Simulation summary

Formula & Case & Theory & Distance from Na to B (the 4 nearest B) [Å] & Stretching force constant between Na and B (the 4 nearest B) [eV/Å²] & Distance from Na to As (the 6 nearest As) [Å] & Stretching force constant between Na and As (the 6 nearest As) [eV/Å²] \\
\hline
cubic AsB & interstitial Na (Na$_{i}$), in the q = +1 charge state & PBEsol & 2.18 & 6.0 & 2.49 & 5.2 \\